DFT results

We ran r²SCAN on Cu_In-H complex near the a-HfO₂/a-In₂O₃ interface (distance from interface 1 into the amorphous In₂O₃: 3.2 Å) (remark: one site in one model; shallow levels aren't counted; includes a wider rearrangement of the stack; a more oxidized form may be more stable; its depth differs with its charge) and found that its stable charge state at the VBM of amorphous In₂O₃ is 4 e and its charge state of lowest formation energy at the conduction band minimum of amorphous In₂O₃ is 0.00 e.